Simulation summary

[rev-vdW-DF2] Y2Se3 [Pnma], -1% biaxial strain in the (001) plane: harmonic mean of the directional hole effective masses = 0.460 mₑ, strain energy E_s = 1.963 meV per atom, average in-plane stress (tensile positive) = -1.280 GPa